With HSE, we obtain for the ZnMg2S2Se(1 0 0) surface (space group Cmc2_1) (thickness t = 6.0 Å) a theoretical smallest direct gap of 3.759 eV.